Calculated properties

Hf$_2$Mo$_3$Pt in R-3m | MS-B86bl | formation energy: -0.4 eV/atom
TaHf2MoCo2 in Fmm2 | PBEsol | formation energy: -0.2 eV/atom